Computed values

At the PET-OMat-S (machine-learned potential) level, purple plague (AuAl2) [Fm-3m] (-0.8% uniaxial strain along [001]) shows a lowest q = 0 optical phonon frequency ν_opt (minus sign if imaginary) of 200.3 cm⁻¹.
According to PBE, orthorhombic ordered Na0.5Li0.5C [Imm2] (+2% biaxial strain in the (010) plane) has a b of 5.052 Å, a lattice constant c of 6.093 Å, a crystallographic density D_x of 1.412 g/cm^3, a mean nearest-neighbour (NN) spacing of 1.822 Å and a lattice strain Δd/d_0 of the (010) planes of -0.889 %.
According to GLLB-SC, hexagonal ZrSiC2 [P63mc] has a calculated lowest direct band-gap energy E_dir of 1.890 eV.
According to PBE, rock-salt InSe [Fm-3m] has a V/N of 26.0 Å³ per atom.
According to revPBE, TaWMo2 [P2/m] (-1% biaxial strain in the (001) plane) has a V/N of 16.4 Å³ per atom.
According to GW (G0W0@PBE), wurtzite SiC has a calculated band-gap energy of 3.13 eV. Measurements on it find a band gap of 3.3 eV (2H).
According to r²SCAN, a 2D sheet of ordered AlSe0.5S0.5 has an IP of 6.20 eV.
At the rev-vdW-DF2 level, monoclinic Sn2VMoSe8 [Pm] (-0.8% biaxial strain in the (001) plane) shows a DOS near E_F (about ±0.4 eV) of 0.398 states/eV per atom, an energy relative to the unstrained structure of 0.677 meV per atom and an avg. in-plane stress (+ = tension) of -0.535 GPa.